Calculated properties

Calculations on RuIn3 in P42/mnm, tetragonal with r2SCAN meta-GGA yield a calculated band gap of 0.39 eV.

Calculations on rutile tin(IV) oxide with vdW-DF3-opt2 (remark: without LO-TO splitting) yield a highest zone-center phonon of 727 cm-1. As measured, it has a highest zone-centre phonon of 776 cm⁻¹ (rutile, B2g Raman).